Computed values

BaSi4O9 in P-6c2, Co substituting for Si (6-fold site), 1 in 8 | r²SCAN+rVV10 | substitution energy E_sub: 7.36 eV
orthorhombic Pt3Ti5 in Cmmm, point defect Co_{Pt} (next to 4 Pt and 8 Ti), 1 of 12 replaced | r²SCAN+rVV10 | substitution energy E_sub: 1.59 eV